Calculations on the TS for the abstraction MoCl4 + GeH3 → MoCl3 + GeH3Cl in the gas phase (2S+1 = 4) with ωB97X-D3(BJ) yield a magnitude of ν_imag of 171 cm-1, a r(Mo–Ge) for the extra bond linking the two reactants of 2.85 Å, a MBO(Mo–Ge) for the additional bond between reactants 1 and 2 of 0.37, a net Hirshfeld charge on the first reactant moiety of -0.18 e and a summed atomic spin populations Σρ_spin of the reactant 1 fragment of 2.78.
Calculations on gaseous Ni(O2CH) (name: (formato)nickel) with G0W0@ωB97X-D3(BJ)//ωB97X-D3(BJ) (remark: not checked against measurements) yield a vertical ionization energy from occupied level 19 (counted from the HOMO, degenerate levels as one) of 33.0 eV.
With r2SCAN ΔSCF, we obtain for an O atom (neighbours Zn at 1.95 Å (which has 4 O), In at 2.12 Å (4 O), In at 2.15 Å (4 O), Zn at 2.26 Å (4 O); 2.56 Å from the defect) at an O vacancy (charge 0; the missing O was bonded to 1 In, 1 Ga and 2 Zn; nearest metals Ga at 1.6 Å, Zn at 1.7 Å, In at 2.1 Å, Zn at 2.6 Å and Ga at 3.3 Å) in a-InGaZnO (In:Ga:Zn = 1:1:4) (remark: not checked against measurements; a learned potential made the glass) an O 1s BE shift vs. mean O BE of the defect-free film of 0.65 eV.
Calculations on the aqueous cleavage of the Si-O bond of Si(OSi(OH)3)2(OH)-OSi(OH)3 (a cluster model of SiO2) by water (helped by H3PO4) (explicit solvation by 3 further H2O, 1 mol dm⁻³ etchant, by an associative mechanism) with ωB97M-V/SMD//B3LYP-D4 (remark: this method missed its lab check; the change with temperature is unreliable) yield a maximum Gibbs energy rise from the reactants or any minimum to a later transition state at 80 °C of 94.8 kJ/mol, a log10 of the Eyring rate constant per bond (s⁻¹) at 80 °C and 1 M etchant of -1.2, a maximum Gibbs energy rise from the reactants or any minimum to a later transition state at 160 °C of 115.6 kJ/mol and a log10 of the Eyring rate constant per bond (s⁻¹) at 160 °C and 1 M etchant of -1.0.